Calculated properties

| compound | system | functional | remark | result |
|---|---|---|---|---|
| gallium zinc oxide (amorphous, 1 Ga per 1 Zn) | Zn atom (bonded to 3 O at 1.84 to 1.97 Å), undefected host, quenched structure no. 3 | DFT (r2SCAN) | such values missed their lab check; a learned potential made the glass | ⁶⁷Zn NQCC (C_Q) 48.8 MHz; η (EFG) 0.42 |
| gallium zinc oxide (amorphous, 1 Ga per 5 Zn) | Zn atom (bonded to 5 O; 3.11 Å from the defect) at interstitial H (charge -1; as H on metal; nearest metals Zn at 1.6 Å, Zn at 1.8 Å, Zn at 3.1 Å, Zn at 3.2 Å and Ga at 3.3 Å) | LAK on r2SCAN geometries | such values missed their lab check; a learned potential made the glass; usually not the lowest form at this charge | ⁶⁷Zn NQCC (C_Q) -21.6 MHz |
| indium zinc oxide (amorphous, 1 In per 5 Zn) | Zn atom (bonded to 3 O at 1.86 to 1.88 Å), undefected host, quenched structure no. 6 | DFT (r2SCAN) | such values missed their lab check; a learned potential made the glass | ⁶⁷Zn NQCC (C_Q) 55.4 MHz; η (EFG) 0.17 |
| indium zinc oxide (amorphous, 1 In per 1 Zn) | Zn atom (bonded to 5 O; to 4 O without the defect; 2.31 Å from the defect) at interstitial H (charge +1; as a hydroxyl; nearest metals Zn at 2.3 Å, Zn at 2.3 Å, Zn at 2.6 Å, In at 2.6 Å and In at 2.8 Å) | DFT (r2SCAN) | such values missed their lab check; a learned potential made the glass | ⁶⁷Zn NQCC (C_Q) -22.0 MHz; η (EFG) 0.66 |
| amorphous multicomponent oxide with In, Ga and Zn cations in a mole ratio of 1:1:2 | Zn atom (bonded to 5 O; 3.84 Å from the defect) at an O vacancy (charge +2; the missing O was bonded to 2 Ga and 1 Zn; nearest metals Zn at 2.6 Å, Ga at 2.9 Å, Ga at 3.0 Å, Zn at 3.1 Å and Zn at 3.2 Å) | DFT (r2SCAN) | such values missed their lab check; a learned potential made the glass; includes a lasting rearrangement of the glass | ⁶⁷Zn NQCC (C_Q) 29.6 MHz; η (EFG) 0.79 |
| amorphous multicomponent oxide with In, Ga and Zn cations in a mole ratio of 2:1:3 | Zn atom (bonded to 4 O; 3.94 Å from the defect) at an O vacancy holding one H (charge -1; as H on metal; the missing O was bonded to 2 In and 2 Zn; nearest metals Zn at 1.7 Å, In at 1.8 Å, Zn at 2.0 Å, In at 2.4 Å and In at 3.5 Å) | LAK on r2SCAN geometries | such values missed their lab check; a learned potential made the glass; it may ionize in a larger cell; metals trap two of the electrons, and in HSE06 such forms are almost never as stable as charge +1 | ⁶⁷Zn NQCC (C_Q) -20.1 MHz |
| gallium zinc oxide (amorphous, 1 Ga per 2 Zn) | Zn atom (bonded to 4 O; 3.36 Å from the defect) at an O vacancy (charge 0; the missing O was bonded to 1 Ga and 2 Zn; nearest metals Zn at 1.6 Å, Zn at 1.6 Å, Ga at 1.6 Å, Zn at 3.3 Å and Zn at 3.4 Å) | LAK on r2SCAN geometries | such values missed their lab check; a learned potential made the glass | ⁶⁷Zn NQCC (C_Q) 12.8 MHz |
| amorphous In-Ga-Zn oxide (In:Ga:Zn = 1:3:6) | Zn atom (neighbours O at 1.99, 2.00 and 2.03 Å; H at 1.61 Å; nearest metal Zn at 2.89 Å; 1.61 Å from the defect) at an O vacancy holding one H (charge -1; as H on metal; the missing O was bonded to 2 Ga and 2 Zn; nearest metals Zn at 1.8 Å, Zn at 2.2 Å, Ga at 2.7 Å, Ga at 3.1 Å and Ga at 3.4 Å) | HSE06 on r2SCAN geometries | such values missed their lab check; a learned potential made the glass; it may ionize in a larger cell; metals trap two of the electrons, and in HSE06 such forms are almost never as stable as charge +1 | ⁶⁷Zn NQCC (C_Q) 33.7 MHz; η (EFG) 0.49 |
| indium zinc oxide (amorphous, 1 In per 2 Zn) | Zn atom (bonded to 4 O at 1.97 to 2.07 Å), undefected host, quenched structure no. 4 | DFT (r2SCAN) | such values missed their lab check; a learned potential made the glass | ⁶⁷Zn NQCC (C_Q) 25.5 MHz; η (EFG) 0.42 |
| indium zinc oxide (amorphous, 1 In per 3 Zn) | Zn atom (bonded to 4 O at 1.95 to 2.01 Å), undefected host, quenched structure no. 7 | HSE06 on r2SCAN geometries | such values missed their lab check; a learned potential made the glass; the sign means little, as η is near 1 | ⁶⁷Zn NQCC (C_Q) -12.5 MHz |
| amorphous multicomponent oxide with In, Ga and Zn cations in a mole ratio of 3:2:1 | Zn atom (with a share of the trapped electrons; neighbours O at 1.97, 1.99 and 2.21 Å; nearest metal Ga at 2.34 Å; 2.04 Å from the defect) at an O vacancy (charge 0; the missing O was bonded to 1 In, 1 Ga and 2 Zn; nearest metals Ga at 1.7 Å, Zn at 2.0 Å, In at 2.4 Å, Zn at 2.5 Å and Ga at 3.2 Å) | HSE06 on r2SCAN geometries | such values missed their lab check; a learned potential made the glass | ⁶⁷Zn NQCC (C_Q) 28.3 MHz; η (EFG) 0.58 |
| indium zinc oxide (amorphous, 5 In per 1 Zn) | Zn atom (bonded to 4 O; 3.80 Å from the defect) at an O vacancy holding one H (charge +1; as H on metal; the missing O was bonded to 3 In; nearest metals In at 1.9 Å, In at 2.0 Å, In at 2.1 Å, Zn at 3.5 Å and In at 3.5 Å) | HSE06 on r2SCAN geometries | such values missed their lab check; a learned potential made the glass | ⁶⁷Zn NQCC (C_Q) 15.2 MHz |
| amorphous multicomponent oxide with In, Ga and Zn cations in a mole ratio of 2:1:2 | Zn atom (bonded to 5 O; to 4 O without the defect; 3.80 Å from the defect) at an O vacancy (charge +2; the missing O was bonded to 3 In; nearest metals In at 2.3 Å, In at 2.4 Å, In at 2.5 Å, Zn at 3.2 Å and In at 3.4 Å) | HSE06 on r2SCAN geometries | such values missed their lab check; a learned potential made the glass; includes a lasting rearrangement of the glass | ⁶⁷Zn NQCC (C_Q) 20.6 MHz |
| amorphous multicomponent oxide with In, Ga and Zn cations in a mole ratio of 1:1:4 | Zn atom (bonded to 4 O; to 5 O without the defect; 2.41 Å from the defect) at interstitial H (charge +1; as a hydroxyl; nearest metals Zn at 2.4 Å, Zn at 2.5 Å, Zn at 2.5 Å, Zn at 2.7 Å and In at 3.2 Å) | LAK on r2SCAN geometries | such values missed their lab check; a learned potential made the glass | ⁶⁷Zn NQCC (C_Q) -21.2 MHz |
| amorphous In-Ga-Zn oxide (In:Ga:Zn = 2:1:1) | Zn atom (bonded to 4 O at 1.93 to 2.02 Å), defect-free, quenched sample 8 | HSE06 on r2SCAN geometries | such values missed their lab check; a learned potential made the glass | ⁶⁷Zn NQCC (C_Q) 18.1 MHz |